DFT results

Within r2SCAN+rVV10, the reaction [C5H7O2]* + Mo(PhEt)2 → [C5H7O2]Mo(PhEt)* + PhEt (Mo(PhEt)2 = bis(ethylbenzene)molybdenum) at a full inhibitor layer of acetylacetone (enol) (bound by Hacac → C5H7O2* + ½ H2; 2.7 per nm²) on pristine W(110) (in-plane cell area 1.48 nm²) (remark: not checked against measurements; from a constrained structure, not a true saddle; the constraint may raise the top) is found to have a ΔE‡ relative to the separated reactants of 2.91 eV and an ETS − EIS, with the adsorbed state as initial state (IS) of 3.67 eV. Within r2SCAN+rVV10, the reaction O-H* + Ru(EtCp)2 → O-Ru(EtCp)* + EtCpH (Ru(EtCp)2 = bis(ethylcyclopentadienyl)ruthenium) at a full inhibitor layer of (dimethylamino)trimethylsilane (bound by SiMe3(NMe2) + H* → SiC3H9* + C2H7N; 0.7 per nm²) on methylated amorphous SiO2 with 2.8 × 10¹⁴ Si-CH3/cm² and 1.4 × 10¹⁴ OH/cm² (SiOCH model) (in-plane cell area 1.45 nm²) (remark: not checked against measurements; one patch of a glass that a learned potential made; the slab may have a lower form) is found to have a ΔE‡ relative to the separated reactants of 1.79 eV, an ETS − EIS, with the adsorbed state as initial state (IS) of 2.51 eV, a ΔETS, inhibited minus uninhibited surface, each at its best site of 0.60 eV, a ΔE_rxn (separated reactants → adsorbed products) of 1.03 eV and a ΔEr for non-interacting reactants going to non-interacting products of 2.46 eV. The reaction Ta-O + NH3 → Ta-NH2 + H-O of one molecule with one Ta-O bond in amorphous Ta2O5 (at one 2.04 Å bond picked for a low transition state, with the attacked Ta bonded to 6 O, and the leaving O to 2 Ta at an angle of 110° to the bond) was studied in rev-vdW-DF2 on r2SCAN+rVV10 geometries (remark: barely checked against measurements; a learned potential made the glass; other bonds change too; probably about 0.2 eV too low, to judge by coupled cluster on molecules; the search is unsure in glasses with a metal; the attacked bond doesn't fully break), where its energy of the activated complex relative to the free gas and the bare glass equals 0.45 eV. Within optB88-vdW//r2SCAN+rVV10, the reaction AlMe3 → C3H8Al* + H* (by C-H scission; AlMe3 = trimethylaluminium) at a full inhibitor layer of (dimethylamino)trimethylsilane (bound by SiMe3(NMe2) → SiC5H14N* + ½ H2; 1.9 per nm²) on bare Ru(0001) (1.57 nm² cell) (remark: not checked against measurements; from a constrained structure, not a true saddle; the inhibitors move aside, over an unknown barrier; the top may be a constrained point on the way into the layer) is found to have a ΔE‡ relative to the separated reactants of -0.28 eV and a ΔETS, inhibited minus uninhibited surface, each at its best site of 0.82 eV. The reaction O-H* + MoO2Cl2 → O-MoO2Cl* + HCl at a full inhibitor layer of butanethiol (bound by BuSH + OH* → C4H9S* + H2O; 3.0 per nm²), less one molecule per cell, on hydroxylated monoclinic ZrO2 (-111) surface with a bridging OH density of 4.5 nm⁻² (in-plane cell area 1.33 nm²) was studied in optB88-vdW//r2SCAN+rVV10 (remark: not checked against measurements; from a constrained structure, not a true saddle; the products lie above the transition state), where its ΔE‡ relative to the separated reactants equals -0.98 eV and its ΔETS, inhibited minus uninhibited surface, each at its best site equals 0.88 eV. Within r2SCAN+rVV10, the reaction Mo(PhEt)2 → Mo(PhEt)* + PhEt* (Mo(PhEt)2 = bis(ethylbenzene)molybdenum) on bare Pt(111) (1.07 nm² cell) (remark: this method missed its lab check on barriers; a structure isn't fully relaxed; from a constrained structure, not a true saddle; its electronic state is in doubt) is found to have a ΔE‡ relative to the separated reactants of -2.96 eV. Within HSE06-D3(BJ)//r2SCAN+rVV10, the reaction [C5H7O2]* + Ru(C6H6)(chd) → [C5H7O2]Ru(C6H6)* + chd (Ru(C6H6)(chd) = (benzene)(1,3-cyclohexadiene)ruthenium) at a full inhibitor layer of acetylacetone (enol) (bound by Hacac + NH2* → C5H7O2* + NH3; 3.4 per nm²) on amorphous Si3N4 with 4.3 NH2 and 4.3 NH per nm² (1.16 nm² cell) (remark: not checked against measurements; from a constrained structure, not a true saddle; its edge-sharing tetrahedra may be unusually reactive; one patch of a glass that a learned potential made; the products lie above the transition state; the slab has a lower form) is found to have a ΔE‡ relative to the separated reactants of 2.38 eV. The reaction Si-O + H2O → Si-OH + H-O of one molecule with one Si-O bond in organosilicate glass (SiCOH) with one methyl group to each Si (modelled as Si22C22O33H66) (at one 1.63 Å bond picked as typical, with the attacked Si bonded to 3 O and 1 C, and the leaving O to 2 Si at an angle of 148° to the bond) was studied in rev-vdW-DF2 on r2SCAN+rVV10 geometries (remark: barely checked against measurements; the glass is a bond-switching model; probably about 0.2 eV too low, to judge by coupled cluster on molecules), where its energy of the activated complex relative to the free gas and the bare glass equals 1.39 eV and its activation energy relative to the molecule's lowest-energy state next to the bond equals 1.59 eV.